When Zr$_2$Ni [I4/mcm, tetragonal] (at 1.5 GPa) is calculated with PBEsol, the ρ(300 K) is 63.3 μΩ cm.